We ran HSE06 ΔSCF on r²SCAN+rVV10 geometries on a surface Hf atom (bonded to 6 O, and to O of the adsorbate; 2.0 Å below the adsorbate-free surface's top heavy atom) beside intact adsorbed Mo(CO)6 on hydroxylated m-HfO₂(1̄11) surface with terminal OH, bridging OH and H₂O coverages of 2.3, 2.3 and 2.3 nm⁻² (surface concentration Γ = 0.76 nm⁻²) (remark: its lab check passed, but had no case like this; less sure for a transition metal in a compound) and found that its hafnium 4f7/2 core-electron binding energy shift (ΔCEBE) from the same level in the substrate is 0.34 eV.